[r2SCAN meta-GGA] cubic TiRhP (No. 216): magnetic moment per atom = 0.00 μ_B/atom
[r2SCAN meta-GGA] KCuMnSe2 (I-4m2): magnetic moment per atom = 0.00 μ_B/atom
[r2SCAN meta-GGA] rhombohedral Re5Ru2B4 (No. 166): mass per unit volume = 15.41 g/cm^3, E_coh per atom = 7.06 eV/atom, electronic DOS g(EF) = 0.392 per eV per atom
[r2SCAN meta-GGA] U3Fe5Ge2 (P4/mmm): mass per unit volume = 12.28 g/cm^3, decomposition energy (negative if stable) = 228 meV/atom, E_coh per atom = 4.71 eV/atom, electronic DOS g(EF) = 0.91 per eV per atom
[GGA-PBE] monoclinic sodium niobate (NaNbO3) (No. 10): heat of formation = -2.44 eV/atom [experiment: NaNbO3 (Pbcm): formation enthalpy -1315.9 kJ/mol (298 K)]
[r2SCAN meta-GGA] tetragonal YRhIrSi2 (No. 129): heat of formation = -1.18 eV/atom
[r2SCAN meta-GGA] tetragonal RbCuCoS2 (No. 119): atomic volume = 20.6 Å³ per atom
[r2SCAN meta-GGA] hexagonal Pa2NiPTe (No. 194) (remark: the magnetic order is undecided): maximum magnetic moment on an individual atom = 0.38 μB, magnetization = 0.11 T, magnitude of the spin polarisation P at the Fermi energy = 79 %, lowest energy among non-FM spin configurations, referenced to FM = 0.0 meV per magnetic atom